Computed values

Sc<sub>3</sub>NiRh (space group #11) was studied in r2SCAN meta-GGA, where its colour parameter L* equals 77, its colour parameter a* equals -1, its b* value equals 6 and its chroma (C*<sub>ab</sub>) equals 6.

Mg3RhAg2 (space group P4/mmm) was studied in r2SCAN meta-GGA, where its reflectivity at 450 nm equals 59 %, its reflectivity at 550 nm equals 71 %, its reflectivity at 633 nm equals 76 % and its reflectivity at 650 nm equals 77 %.